DFT results

Formula & Space group & Functional & Volume [A^3/atom] \\
\hline
InAl$_{3}$P$_{2}$As$_{2}$ & Pmm2, orthorhombic & r2SCAN & 22.9 \\
LiGeP & R3m, rhombohedral & LDA & 18.1 \\